When hexagonal SrPt5 in #191 is calculated with vdW-DF-cx, the electronic DOS in a window of about ±0.2 eV centered on the Fermi energy is 0.608 states/eV per atom.

We ran r²SCAN on hexagonal Au5Ag in #189 (shear strain of +0.75% between the [0001] and [11-20] directions) and found that its electronic DOS in a window of about ±0.2 eV centered on the Fermi energy is 0.268 states/eV per atom, its strain energy per atom is 0.068 meV atom⁻¹ and its shear stress σs is 0.153 GPa.

When hexagonal CaAuSb in #186 (under uniaxial strain of +2.4% in the [1-100] direction, other dimensions fixed) is calculated with optB86b-vdW, the electronic DOS in a window of about ±0.2 eV centered on the Fermi energy is 0.067 states/eV per atom.

We ran HSE06 on WMo2 in Cmcm and found that its electronic DOS in a window of about ±0.2 eV centered on the Fermi energy is 0.400 states/eV per atom.